Computed values

## Ti$_7$VN$_8$(100) surface in No. 225
r2SCAN results
surface energy: 1.5 J/m²

## Ba$_3$Si$_4$P$_6$ in No. 11
r2SCAN results
density: 3.73 g/cm³
energy above competing phases: -1 meV/atom
cohesive energy: 4.29 eV/atom

## ordered Rb$_{0.25}$Na$_{0.75}$Ag$_2$ in No. 160
r2SCAN results
net magnetic moment: 0.0 μB per atom

## Cu$_2$HgSiTe$_3$Se in No. 8, neutral Va$_{Cu}$ center
r2SCAN results
change of the net moment by a vacancy: 0.00 μB